HoAlTeO6 (P312, #149) / r²SCAN+rVV10 / shear modulus 91 GPa / Young's modulus 233 GPa